{"compound": "C2/m CuNbO3(110) on P42/mnm SnO2(110)", "method": "r²SCAN+rVV10", "work of separation [J/m^2]": 1.77, "d_min (film–substrate) [Å]": 2.07, "dipole potential step across the interface [eV]": -0.0402}
{"compound": "Ba₂ZrO₄(001) [I4/mmm]/Mg₂NF(001) [I4₁/amd] interface, lattice match 2", "method": "r²SCAN+rVV10", "work of separation [J/m^2]": 0.852, "d_min (film–substrate) [Å]": 2.09, "dipole potential step across the interface [eV]": -2.11}
{"compound": "K(110) on top of LaScO₃(100)", "method": "r²SCAN+rVV10", "remark": "this method failed a lab check: a work of adhesion's change between two substrates", "work of separation [J/m^2]": 0.480, "work of adhesion (lesser of the work of separation and twice the metal surface energy) [J/m^2]": 0.265, "contact angle (CA) [deg]": 0}
{"compound": "Mn₃Ga(001) [I4/mmm]/ZnS(100) [F4̄3m] interface", "method": "r²SCAN+rVV10", "remark": "this method failed a lab check: work of separation", "work of separation [J/m^2]": 1.99}